First-principles data

HfPd3, thin film exposing the (0001) face, ≈12 Å thick, Pd → Ni substitution at the outermost Pd sites
functional: r²SCAN
work function Φ: 4.73 eV

HfNiGe [Pnma], (010) surface, 9.6 Å film
functional: vdW-DF3-opt2
work function Φ: 4.61 eV

Ir8Ni3 [#12], (100) facet, thickness t = 8.1 Å
functional: MS0
work function Φ: 5.30 eV

NiRh3Ru4 [#187], (11-20) facet, thickness t = 5.4 Å
functional: HSE06
remark: doubtful
work function Φ: 4.39 eV

In2SSc2 [#166], (11-20) facet, thickness t = 3.5 Å
functional: EV93
work function Φ: 3.27 eV

AsHf2SiTe2 [#115], nanosheet, 1L
functional: rVV10
work function Φ: 4.57 eV

Au5Cu [#123], (110) facet, thickness t = 8.1 Å
functional: AM05
work function Φ: 4.93 eV

CSi2 [#119], (100) facet, thickness t = 4.9 Å
functional: r2SCAN+rVV10
work function Φ: 5.23 eV

BiMg5 [#155], (10-10) facet, thickness t = 6.4 Å
functional: r²SCAN
work function Φ: 3.45 eV

Ag4BaMg2Zn [#166], (11-20) facet, thickness t = 4.6 Å
functional: r²SCAN
work function Φ: 3.34 eV

Zr3SnN [Cmcm], (100) surface, 3.4 Å film
functional: PBEsol
work function Φ: 3.47 eV

alpha-O3W [#130], (101) facet, thickness t = 11.0 Å
functional: PBEsol
work function Φ: 5.84 eV
experiment: O3W (P21/c): work function = 5.7 eV